Computed values

underdense amorphous InGaZnO4 of density 4.75 g/cm³, Ga atom (neighbours O at 1.81, 1.84 and 1.84 Å; H at 1.65 Å; nearest metal In at 2.97 Å; 1.65 Å from the defect) at an O vacancy holding one H (charge +1; as H on metal; the missing O was bonded to 1 Ga and 3 Zn; nearest metals Ga at 1.7 Å, Zn at 2.0 Å, Zn at 2.3 Å, Zn at 2.6 Å and Ga at 3.8 Å) / r2SCAN ΔSCF (remark: not checked against measurements; a learned potential made the glass; without the cell's charged background, about 0.2 eV higher per unit of positive charge) / XPS chemical shift ΔE_b of the Ga 2p level relative to its mean in the defect-free film: 0.39 eV